First-principles data

an isolated Ti adatom on Mo(211) was studied in PBEsol (remark: the same calculation in r2SCAN+rVV10 missed its lab check on barriers), where its minimum activation energy for surface diffusion by hopping equals 0.417 eV, its E_d (hopping, second easiest direction) equals 2.232 eV and its exchange diffusion barrier with a surface atom equals 1.331 eV.
Within LAK on r2SCAN geometries, a Zn atom (bonded to 4 O; 3.45 Å from the defect) at interstitial H (charge +1; as a hydroxyl; nearest metals Zn at 2.4 Å, In at 2.5 Å, Zn at 2.6 Å, Ga at 2.8 Å and Zn at 3.5 Å) in a-In–Ga–Zn–O with cation ratio In:Ga:Zn = 1:3:2 (remark: such values missed their lab check; a learned potential made the glass) is found to have a zinc-67 quadrupolar coupling C_Q of 13.1 MHz.
the reaction Ni(EtCp)2* → Ni(cyclo[C(CHCH3)CHCHCHCH])(EtCp)* + H* on Al/Ni-terminated NiAl(110) precovered with 4.9 C2H5 per nm² (slab area 1.64 × 10⁻¹⁴ cm² per cell) was studied in RPBE//rev-vdW-DF2, where its transition-state energy referenced to the vapor-phase reactant equals 1.92 eV and its change in apparent activation energy relative to the clean surface, both measured from the gas phase equals 0.53 eV.
The recoil ejection of HfBr from the surface of monoclinic HfO2(-111), starting from the bare surface, with 2 Br put in place of O at 3.1 per nm² (single trajectory, E_recoil = 27.44 eV, HfBr with its bridging ligands kicked collectively along the outward normal, 4 Hf–O + 1 Hf–Br + 1 Br–Hf bonds to the surface, Hf depth 2.50 Å below the top atom, cell area 1.31 nm², 0 K) was studied in r2SCAN molecular dynamics, where its increase in potential energy at t = 13.03 fs equals 2.05 eV, its increase in potential energy at t = 23.35 fs equals 4.14 eV, its increase in potential energy at t = 36.22 fs equals 5.97 eV, its increase in potential energy at t = 49.63 fs equals 7.43 eV, its increase in potential energy at t = 65.52 fs equals 9.57 eV and its increase in potential energy at t = 81.68 fs equals 11.30 eV.
the oxidation of the Si-Ge bond in the SiGe cluster model Si(GeH3)(SiH3)(OH)-GeH3 by aqueous peracetic acid (multistep oxidation in 1 M etchant with 3 extra explicit solvent waters) was studied in LC-ωPBE-D3(BJ)/SMD//B3LYP-D4 (remark: this method missed its lab check; ωB97M-V's barriers for Ge and SiGe are far above those from measured etch rates), where its overall free-energy barrier ΔG‡ (25 °C, largest climb from the reactants or any earlier minimum) equals 106.7 kJ mol⁻¹ and its log10 of the reaction rate per bond in 1/s from the Eyring equation at 25 °C with 1 M etchant equals -5.9.
Within transition-state theory on RPBE//r2SCAN+rVV10, the reaction SiHCl2* → SiCl2* + H* (decomposition of an adsorbed fragment; the group's H moves to a surface Ge atom that is two bonds from its site) at the two atoms of one dimer (Ge-SiHCl2 and Ge-H) on otherwise clean Si(001)-(2×1) with all first-layer atoms being Ge (slab model with a 2.36 nm² lateral cell) (remark: r2SCAN+rVV10 missed its lab check on barriers; a bare dimer is flat rather than buckled in some state; a lower path may exist; a spin crossing wasn't calculated; its electronic state is in doubt; the reference surface relaxed to a lower form) is found to have a log10 of k in 1/s for the activated step at a temperature of 400 °C of 3.8, a log10 of k in 1/s for the activated step at a temperature of 600 °C of 6.0, a log10 of k in 1/s for the activated step at a temperature of 800 °C of 7.4 and a log10 of k in 1/s for the activated step at a temperature of 1000 °C of 8.3.
Within LDA, perovskite BaTiO3 with 2 In for Ti and 1 O vacancy in 8 formula units (lowest arrangement found, stress-free, space group P1, pseudocubic axes a ≤ b ≤ c, single domain at 0 K and fixed strain) (remark: the same calculation in r2SCAN+rVV10 missed its lab check; seems to include a switch that may be irreversible; the cell is polar, so this may be a frozen ferroelectric's response) is found to have a c-axis large-signal dielectric constant κ for a ±1 MV/cm field swing of 94.7, an induced polarization at 1 MV/cm in the stiffer direction along the c axis of 2.95 μC cm⁻², an electrostatic energy density stored under a c-axis field of 1 MV/cm in the stiffer sense of 1.40 J/cm³, an induced dipole moment per unit volume at 1 MV/cm along +c or −c, whichever is dielectrically softer of 13.63 μC cm⁻² and an energy storage density at 1 MV/cm in the softer direction along the c axis of 1.43 J/cm³.
Within r²SCAN, an H atom (neighbours Zn at 1.69 Å (which has 3 O), Ga at 1.78 Å (4 O), Zn at 2.24 Å (4 O); nearest O at 2.51 and 2.60 Å) at interstitial H (charge -1; as H on metal; nearest metals Zn at 1.7 Å, Ga at 1.8 Å, Zn at 2.2 Å, Zn at 3.0 Å and Zn at 3.1 Å) in amorphous gallium zinc oxide with an atomic Ga:Zn ratio of 1:5 (remark: such values missed their lab check, which had only other elements; a learned potential made the glass; usually not the lowest form at this charge) is found to have a ²H QCC (C_Q) of 0.058 MHz and an electric field gradient asymmetry parameter of 0.39.
Re diffusing by the vacancy mechanism in CMo2 (Pbcn) (on the Mo site, paired with a V_Mo, axes a < c < b, rich limits from the pure elements or spontaneous vacancy formation, competing phases ignored) was studied in PBEsol on r2SCAN geometries (remark: the same calculation in r2SCAN missed its lab check; diffusion in real samples may be far faster), where its activation energy of diffusion with equilibrium vacancies, Mo-rich equals 5.60 eV and its activation energy of diffusion with equilibrium vacancies, C-rich equals 5.30 eV.
Within HSE06, a Ni interstitial defect (Ni_i) in α-Al2O3 (+3 charge state, S = 1/2, near-Ci symmetry) is found to have a total net spin on aluminum atoms of 0.00 electrons, a total net spin on nickel atoms of 0.81 electrons and a total net spin on oxygen atoms of 0.19 electrons.
Within r²SCAN, an O atom (bonded to 3 In and 1 Zn; 3.95 Å from the defect) at an O vacancy with one H 4.1 Å away (charge -1; as H on metal; the missing O was bonded to 3 In and 1 Ga; the metals nearest to the vacant site are In at 1.6 Å, In at 1.7 Å, In at 2.5 Å, In at 3.3 Å and In at 3.4 Å) in a-In–Ga–Zn–O with cation ratio In:Ga:Zn = 4:1:1 (remark: not checked against measurements; a learned potential made the glass; it may ionize in a larger cell; metals trap two of the electrons, and in HSE06 such forms are almost never as stable as charge +1; without the cell's charged background, about 0.2 eV higher per unit of positive charge; with the core hole its sign may differ) is found to have an initial-state oxygen 1s core-electron binding energy minus its mean value in the film without defects of 0.25 eV and an initial-state O 1s core-level binding energy shift relative to the same atom in the defect-free structure of 0.12 eV.
Si-C bond oxidation of Si(OH)F2-CH2SiH3 (cluster model for SiC or SiCO) by aqueous peroxyacetic acid (multistep oxidation in 1 M etchant with 3 extra explicit solvent waters) was studied in LC-ωPBE-D3(BJ)/SMD//B3LYP-D4 (remark: this method missed its lab check; the change with temperature is unreliable), where its log10 of the reaction rate per bond in 1/s from the Eyring equation at 80 °C with 1 M etchant equals -10.5.
Within PBEsol, lanthanum-doped tetragonal ZrO2 (space group P42/nmc) with La on 6.25% of its cation sites and compensating vacancies on 1.56% of its O sites (ε_xx = ε_yy = -1% referred to the polar phase's (111) plane, this phase's own lowest-energy orientation, one SQS realization, Zr30La2O63) (remark: the same calculation in r2SCAN+rVV10 missed its lab check) is found to have a relative energy with respect to the ferroelectric Pca2_1 film of -7.6 meV per formula unit.
Within BEEF-vdW on rescaled rev-vdW-DF2 geometries, outward hopping of atomic S at the Ir(111) facet (1.7 S nm⁻², initial state: lowest-energy site 2.15–4.3 Å deep, final state: lowest-energy site ≤ 2.15 Å deep) (remark: not checked against measurements; a host atom moved far off its site; the saddle leads to a state with a displaced host atom; not the effective barrier, as the route passes a lower minimum that would trap the atom) is found to have a saddle-point energy relative to the initial site, ZPE not included of 0.06 eV.
Within HISS, a complex of substitutional Sn and substitutional Te (Sn_Si–Te_Si) in diamond cubic Si (Fd-3m) (total spin moment of 0 μB in the +2 charge state and 1 μB in the +1 charge state) (remark: such values missed their lab check) is found to have a Franck–Condon shift d_FC in charge state +2, from the geometry of charge state +1 of 0.04 eV, a Huang–Rhys factor for lattice relaxation after the charge-state change +1 → +2, evaluated in charge state +2 of 1.6, an effective vibrational energy ħΩ of the charge +2 state along the +2/+1 configuration coordinate of 23 meV, a Franck–Condon shift d_FC in charge state +1, from the geometry of charge state +2 of 0.03 eV, a Huang–Rhys factor for lattice relaxation after the charge-state change +2 → +1, evaluated in charge state +1 of 1.5 and an effective vibrational energy ħΩ of the charge +1 state along the +2/+1 configuration coordinate of 20 meV.
the reaction MoO2Br2* → MoOBr2* + O* on Si-terminated tetragonal MoSi2(112) precovered with 19.4 Mo per nm² (1.24 nm² cell) was studied in optB88-vdW//rev-vdW-DF2 (remark: the same calculation in rev-vdW-DF2 missed its lab check on clean surfaces' barriers; the surface itself rearranges; an adsorbed state may be short-lived; it may split as it lands; the barrier may be far too high, as the path may not begin at the reactant's lowest pose), where its E_a from the adsorbed reactant equals 1.05 eV.
N on O's site with added F near the interface of amorphous Al2O3 on amorphous InGaZnO4 (0.2 Å into the amorphous InGaZnO4 from interface 1) was studied in HSE06 (remark: one site in one model; the glass itself may hold the carrier; includes a wider rearrangement of the stack; its depth differs with its charge; this method missed its lab check), where its ε(+4/-1) − E_VBM, a-InGaZnO4 equals 2.45 eV and its ε(+4/-2) − E_VBM, a-InGaZnO4 equals 2.43 eV.
Within HISS, an In vacancy near the interface of Al2O3 on As-terminated In0.5Ga0.5As(001) (8.4 Å into the In0.5Ga0.5As from interface 2, the lower As-terminated (001) face of In0.5Ga0.5As against Al2O3, at a site bonded to 4 As) (remark: one site in one model; the defect moves or rebonds away from this site; not converged with the cell's size; the same calculation in HSE06 missed its lab check) is found to have an ε(+3/+1) − E_VBM, In0.5Ga0.5As of 0.26 eV and an ε(+1/-2) − E_VBM, In0.5Ga0.5As of 0.56 eV.
The reaction Al* + 3 F* + 2 NH3(g) → Al vacancy + AlF3(NH3)2(g) at a top Al atom (originally bonded to 5 F) on amorphous AlF3 (1.39 nm² cell) was studied in HSE06-D3(BJ)//r2SCAN+rVV10 (remark: not checked against measurements; one site of one small amorphous model), where its overall reaction energy per atom removed equals 1.21 eV.
Within DD-r2SCAN + one-dimensional multiphonon theory with HSE06 coupling, a C interstitial defect (C_i) in monoclinic O2Zr (spin magnetic moments of 1 and 0 μB in charge states -1 and -2, respectively, metastable in charge state -2) (remark: one charge is never the lowest (negative U); such values missed their lab check badly, and real capture can be far faster) is found to have a σ_n (direct multiphonon, 300 K, q = -1) of 3.2e-18 cm².
the gas-phase reaction MoI4 + H2O2 → Mo(OOH)I3 + HI was studied in CCSD(T)//ωB97X-D3(BJ) (remark: the same calculation in ωB97M-V missed its lab check on transition metals' reaction enthalpies), where its heat of reaction ΔH at 298 K equals 14.9 kJ mol⁻¹.
Within r2SCAN+rVV10, a surface C atom (bonded to H and 3 Si; level with the adsorbate-free surface's top heavy atom) beside reacted acetylacetone (enol) (split into C5H7O2 (on C and Si) and H (on C)) on 4H-SiC slab with a bare (11-20) face (coverage 0.93 × 10¹⁴ cm⁻²) (remark: other products may be lower) is found to have an interatomic distance between bonded C and H atoms of 1.09 Å, a minimum bond distance r_min(C–Si) of 1.81 Å and a maximum C–Si bond length of 1.99 Å.
Within PBEsol (partly with r2SCAN force constants) + T-matrix and Boltzmann transport, a Cr interstitial defect (Cr_i) in wurtzite AlN (P63mc) (q = +3, S = 3/2, without phonon–carrier scattering, orientational average) (remark: the same calculation in r2SCAN missed its lab check on dopants that give free carriers; the defect's scattering is probably a little low; leaves out scattering by the defect's spin or reorientation) is found to have a lattice thermal conductivity κ_L (300 K, 1e17 defects/cm³) of 312 W m⁻¹ K⁻¹, a k_L (300 K, defect conc. 1e18 cm⁻³) of 304 W m⁻¹ K⁻¹, a κ_ph (T = 300 K, n_def = 1 × 10¹⁹ cm⁻³) of 253 W m⁻¹ K⁻¹, a k_ph (300 K, defect conc. 1e20 cm⁻³) of 125 W m⁻¹ K⁻¹ and a 300 K lattice thermal conductivity at a defect density of 1E21 cm-3 of 41.4 W m⁻¹ K⁻¹.
the reaction Rh(CH2CHCHCH2)(Cp)* → Rh(CH2CHCHCH2)* + (Cp)* on Rh(111) precovered with 1.9 (Cp) per nm² (slab area 1.57 × 10⁻¹⁴ cm² per cell) was studied in harmonic transition-state theory on rev-vdW-DF2 (remark: this method missed its lab check on clean surfaces' barriers; an adsorbate's ring lies on the surface, and has nearly left its metal; an adsorbed state may be short-lived; no saddle, as the path falls straight to the products; may be too fast, as any rise to the separated fragments isn't counted), where its log10 k_f(200 °C) in s⁻¹ equals 13.0, its log10 k_f(300 °C) in s⁻¹ equals 13.0 and its log10 k_f(400 °C) in s⁻¹ equals 12.9.